DFT results

crystal & symmetry & system & method & result \\
\hline
Zr2CN & R-3m & - & DFT (r2SCAN) & bulk resistivity at room temperature 12.8 uOhm cm \\
CuTaO$_3$F & P$\bar{1}$, no. 2 & - & r2SCAN+U & shear modulus μ 46 GPa; Young's modulus (Y) 120 GPa \\
double perovskite La$_2$MnTiO$_6$ & - & - & DFT (r2SCAN) & maximum zone-center phonon frequency without the nonanalytic correction 656 cm⁻¹; IR intensity ratio I$_{max}$/ΣI 11 %; IR intensity of the strongest mode 1328 km/mol per formula unit; volume-normalized sum of all IR mode intensities 98.47 km/mol per Å³ \\
iridium vanadium oxide (IrVO$_5$) & C2/c, no. 15 & - & Meep, on r2SCAN+U & WGP ER (λ = 365 nm) 15.5 dB; wire-grid polarizer transmittance at 365 nm 69 % \\
manganese cobalt germanide (MnCo$_3$Ge$_2$) & P$\bar{3}$m1, no. 164 & (10$\bar{1}$4) surface & DFT (r2SCAN) & vacuum work function 4.63 eV \\
hafnium molybdenum carbide (Hf$_2$Mo$_2$C$_3$) & C2/m, no. 12 & - & DFT (r2SCAN) & ρ 10.91 g/cm3; decomposition energy ΔE$_d$ (compound minus competing phases) 43 meV atom⁻¹; energy of cohesion 7.32 eV per atom; Fermi-level density of states 0.39 per eV per atom \\
Mg3ZnN & Pm-3m & - & r2SCAN with the coupling to phonons & linear specific heat coefficient γ$_{el}$ (r2SCAN, incl. any SOC correction) 5.22 mJ/(mol K²) \\
InSb$_4$Te$_7$ & P$\bar{3}$m1, no. 164 & - & isotropic Eliashberg theory in PBEsol & isotropic Eliashberg T$_c$ 1.3 K \\